Computed values

formula & case & theory & remark & specific surface energy (mean of both faces, relative to the crystal and free HCl and H2O at 0 K) [J/m^2] & energy measured from bulk monoclinic (P21/c) and reservoirs of free HCl and H₂O at 0 K [meV per cation] & bulk energy of the parent phase with respect to monoclinic P21/c bulk [meV per cation] & absolute vacuum-level difference between the two surfaces [eV] \\
\hline
free-standing Hf₀.₅Zr₀.₅O₂ slab (parent phase: antipolar orthorhombic Pbca, orientation: (100), cation layers: 6) & 1 O replaced (2 Cl for each) per 27 Å² surface cell per side, layer-by-layer Hf/Zr ordering, indices of the 10.0 × 5.2 × 5.1 Å bulk cell & HSE06 on r2SCAN+rVV10 geometries & not checked against measurements & 1.04 & 342.8 & 55.4 & 0.00 \\